DFT results

- WO2, atomically thin sheet: LDA harmonic average of the effective mass of holes over crystal directions 0.753 m_0, mean in-plane stiffness (2D Young's modulus) 250.0 N/m
- zinc-blende SiGe in F-43m, +1.5% biaxial strain in the (001) plane: WC (remark: doubtful: the gap is so narrow that the bands may be inverted) harmonic average of the effective mass of holes over crystal directions 0.104 m_0
- O3-type NaCoO2, +1% uniaxial strain along [1-100]: PBEsol (remark: doubtful) harmonic average of the effective mass of holes over crystal directions 4.383 m_0
- Mg2Cd6S3Se5 in Cm, monoclinic, +1% biaxial strain in the (001) plane: r2SCAN harmonic average of the effective mass of holes over crystal directions 0.430 m_0, E_strain 1.004 meV/atom, mean in-plane stress (negative in compression) 0.690 GPa
- RbF, sheet: vdW-DF-cx (remark: doubtful) harmonic average of the effective mass of holes over crystal directions 1.950 m_0
- Ga3Al3AsP5 in P1, triclinic, at 1 GPa: GLLB-SC harmonic average of the effective mass of holes over crystal directions 0.300 m_0
- Ga2NbSbO8 in Cm, monoclinic, on the lattice of Al2NbSbO8: PBEsol (remark: doubtful) harmonic average of the effective mass of holes over crystal directions 6.074 m_0
- ScGaO3 in R3c, rhombohedral, on the lattice of ScAlO3: mBJ (remark: doubtful) harmonic average of the effective mass of holes over crystal directions 2.342 m_0
- Mg5S3Se2 in R3m, rhombohedral: r2SCAN harmonic average of the effective mass of holes over crystal directions 0.794 m_0
- Cd4Zn2S3Se3 in P3m1: r2SCAN harmonic average of the effective mass of holes over crystal directions 0.390 m_0
- GaAlAsP in Cm, monoclinic, +3% uniaxial strain along [100]: r2SCAN harmonic average of the effective mass of holes over crystal directions 0.255 m_0, E_strain 7.755 meV/atom, stress along the uniaxial loading direction (positive for tension) 3.846 GPa
- WMo3S4Te4 in Pm, monoclinic, +1.5% biaxial strain in the (001) plane: rev-vdW-DF2 harmonic average of the effective mass of holes over crystal directions 1.056 m_0, E_strain 5.652 meV/atom, mean in-plane stress (negative in compression) 2.826 GPa